Crystal, Symmetry, Case, Method, Remark, Result
LaHfAs₂, "R3̄m, #166", "(101̄0) surface plane, 9.2 Å thick film", DFT-r2SCAN, -, calculated band gap 0.00 eV
YScTaNbO₈, "P2, #3", -, DFT-PBEsol, -, density 6.195 g/cm³; mean distance to the nearest neighbour 1.957 Å; lattice constant a 4.975 Å; lattice constant b 5.608 Å; lattice constant c 5.157 Å; β of the conventional cell 93.59 °
Sr₂IrCu₃Ga₄, "P4̄m2, #115", "Cu(Ga)× (site 3 of 3), 30-site supercell", DFT-r2SCAN, -, density of states within about 0.4 eV of the Fermi level 0.461 states/eV per atom
HMnCl₃, "P1̄, #2", -, DFT (LDA), not the ground state; doubtful, electron effective mass 2.55 electron masses